{"formula": "the gas-phase ion-pair formation e⁻ + GaMe(CF3) → Ga(CF3)⁺ + CH3⁻ + e⁻", "xc": "r2SCAN-D4//ωB97X-D3(BJ)", "remark": "not checked against measurements", "thermochemical threshold energy at 0 K [eV]": 9.86}
{"formula": "gaseous AuBr⁻", "case": "doublet, anion of: gold monobromide", "xc": "ωB97X-D3(BJ)", "Hirshfeld charge on the Au atom [e]": -0.43, "Hirshfeld charge on the Br atom [e]": -0.57, "Hirshfeld spin population on the Au atom": 0.84, "Hirshfeld spin population on the Br atom": 0.16}